DFT results

With DFT (r2SCAN), we obtain for NiPt2Cu5 [Pbam] a states at the Fermi level of 0.49 per eV per atom.